Calculated properties

Crystal; System; Method; Remark; Result
unsupported (100) nanosheet comprising 8 cationic layers of orthorhombic Pbcn-HfO2; indexed on a 4.9 × 5.7 × 5.2 Å cell, bare; one-shot HSE06 on r²SCAN+rVV10 orbitals and geometries; not checked against measurements; "E_surf (mean of both faces) 1.95 J m-2; ΔE_tot w.r.t. the bulk P21/c phase 516.4 meV per cation; E_rel of the parent crystal (reference: bulk monoclinic P21/c) 65.4 meV per cation"
the reaction BF* + H* → HF* + B* on Mo(110); -; harmonic transition-state theory on optB88-vdW//rev-vdW-DF2; "the same calculation in rev-vdW-DF2 missed its lab check on barriers; only an estimate, as no saddle converged"; "lg(kf/s⁻¹) at 200 °C, site-normalised, unit coverages -14.8; lg(kf/s⁻¹) at 300 °C, site-normalised, unit coverages -9.9; lg(kf/s⁻¹) at 400 °C, site-normalised, unit coverages -6.4; log10 of the reverse reaction rate per site in s⁻¹ at unit coverages and 300 °C 7.7"
amorphous SiO2 with 4.1 OH per 100 Å² of surface; "reaction O-H* + Ru(chd)(CO)3 → O-Ru(CO)3(chd·H)* (Ru(chd)(CO)3 = tricarbonyl(1,3-cyclohexadiene)ruthenium) at a full inhibitor layer of acetic acid (bound by AcOH + OH* → C2H3O2* + H2O; 3.4 per nm²), less one molecule per cell,, 1.45 nm² cell"; optB88-vdW//r²SCAN+rVV10; "not checked against measurements; an unconfirmed saddle; one patch of a glass that a learned potential made; the slab has a lower form"; "energy of the transition state with respect to the separated reactants 0.54 eV; activation barrier from the adsorbed state 1.40 eV; ΔE‡ shift of the TS level by the inhibitor (inhibited − uninhibited, best site on each) 0.88 eV"
reduced-density amorphous InGaZnO4 (ρ = 5.24 g cm⁻³); "Zn atom (bonded to 3 O and 1 H; to 4 O without the defect; 1.89 Å from the defect) at an O vacancy holding one H (charge +1; as H on metal; the missing O was bonded to 1 In, 2 Ga and 1 Zn; nearest metals Ga at 2.0 Å, Ga at 2.0 Å, Zn at 2.1 Å, In at 2.4 Å and Zn at 3.7 Å)"; LAK on r²SCAN geometries; "such values missed their lab check; a learned potential made the glass; the structure isn't a minimum in HSE06"; ⁶⁷Zn quadrupole coupling constant (C_Q) -33.7 MHz
bare Ru(0001); "reaction RuO4 → RuO3* + O* at a full inhibitor layer of HCOOH (bound by HCOOH → CHO2* + ½ H2; 7.6 per nm²), 1.57 nm² cell"; r²SCAN+rVV10; "not checked against measurements; other bonds change too"; energy change of reaction from isolated reactants to adsorbed products -1.28 eV
gas-phase ion-pair formation e⁻ + Si(GeH3)(OMe)3 → Si(OMe)3⁺ + GeH3⁻ + e⁻; -; ωB97M-V//ωB97X-D3(BJ); not checked against measurements; thermochemical threshold at 0 K 7.65 eV